DFT results

[DFT-r2SCAN] orthorhombic lead zirconate(001) surface: surface energy per unit area = 0.8 J/m^2
[DFT-r2SCAN] V2Rh2Ge9(010) surface [Imm2] (remark: may be polar): surface energy per unit area = 1.0 J/m^2
[r²SCAN+rVV10] Ag2MgGeTe4 [I-4], (001) surface (remark: may be polar): surface energy per unit area = 0.5 J/m^2
[DFT-r2SCAN] OsBeGe(113) surface [P4/nmm]: surface energy per unit area = 1.7 J/m^2